First-principles data

- orthorhombic CuSi in Immm, no. 71, at p = 7.5 GPa: PBEsol volume 13.0 Å³/atom
- Rb2I2Br3Cl in R3m: PET-MAD-S 1.6 (machine-learned potential) volume 37.2 Å³/atom
- tetragonal magnesium germanium arsenide in I-42d, no. 122, at p = 1.5 GPa: LDA+SOC volume 23.3 Å³/atom
- LiNbIrTl in F-43m: BEEF-vdW volume 16.7 Å³/atom
- rhombohedral Ga5Al2SbAs6 in R3m, no. 160, +1% strain applied along the [11-20] axis: GFN1-xTB (tight binding) volume 24.1 Å³/atom
- tetragonal Co4PtAl5 in P4/mmm, no. 123: r²SCAN-L volume 12.0 Å³/atom
- orthorhombic Pt2Cu3Ni3 in Fmmm, no. 69: rev-vdW-DF2 volume 12.3 Å³/atom
- tetragonal MgZr2Pd3 in P4/mmm, no. 123: HSE06 volume 17.9 Å³/atom
- monoclinic Zr2PbGeS6Se2 in Cm, no. 8: r²SCAN+D3(BJ) volume 23.7 Å³/atom
- orthorhombic InGaS3 in Cmc21, no. 36: rVV10 volume 23.1 Å³/atom
- ReOs7 in P-6m2: PET-OMAD-S (machine-learned potential) volume 13.9 Å³/atom
- cubic Ba2CaSeO6 in Fm-3m, no. 225: HSE06 volume 13.7 Å³/atom